{"compound": "cubic intermetallic Ni₃Al₄", "space_group": "Ia3̄d, #230", "method": "DFT-r2SCAN", "mean Bader basin volume (Ni) [Å³]": 21.0, "mean Bader basin volume (Al) [Å³]": 6.9}
{"compound": "tetragonal yttrium nickel iridium silicide Y₂Ni₃IrSi₄", "space_group": "P4̄m2, #115", "method": "DFT-r2SCAN", "mean Bader basin volume (Y) [Å³]": 14.1, "mean Bader basin volume (Ni) [Å³]": 14.5, "mean Bader basin volume (Ir) [Å³]": 22.9, "mean Bader basin volume (Si) [Å³]": 13.9}
{"compound": "LaYIr2Al", "space_group": "Imm2", "method": "DFT-r2SCAN", "mean Bader basin volume (La) [Å³]": 21.1, "mean Bader basin volume (Y) [Å³]": 15.7, "mean Bader basin volume (Ir) [Å³]": 29.6, "mean Bader basin volume (Al) [Å³]": 10.3}
{"compound": "monoclinic intermetallic RhIrPt₆", "space_group": "C2/m, #12", "method": "DFT-r2SCAN", "mean Bader basin volume (Rh) [Å³]": 13.4, "mean Bader basin volume (Ir) [Å³]": 14.9, "mean Bader basin volume (Pt) [Å³]": 15.3}
{"compound": "triclinic C₁₈H₁₄N₈", "space_group": "P1̄, #2", "method": "r2SCAN+rVV10", "mean Bader basin volume (C) [Å³]": 10.8, "mean Bader basin volume (H) [Å³]": 6.2, "mean Bader basin volume (N) [Å³]": 12.6}
{"compound": "tetragonal intermetallic Ti₂Ni₃PdAl₂", "space_group": "P4̄m2, #115", "method": "DFT-r2SCAN", "mean Bader basin volume (Ti) [Å³]": 9.5, "mean Bader basin volume (Ni) [Å³]": 16.6, "mean Bader basin volume (Pd) [Å³]": 21.1, "mean Bader basin volume (Al) [Å³]": 7.6}
{"compound": "monoclinic GePtSiY₂", "space_group": "C2/m, #12", "method": "DFT-r2SCAN", "mean Bader basin volume (Y) [Å³]": 15.7, "mean Bader basin volume (Pt) [Å³]": 25.6, "mean Bader basin volume (Ge) [Å³]": 27.3, "mean Bader basin volume (Si) [Å³]": 17.4}
{"compound": "trigonal intermetallic Pt₂ZnAl₂", "space_group": "P3̄m1, #164", "method": "DFT-r2SCAN", "mean Bader basin volume (Pt) [Å³]": 27.9, "mean Bader basin volume (Zn) [Å³]": 11.6, "mean Bader basin volume (Al) [Å³]": 6.2}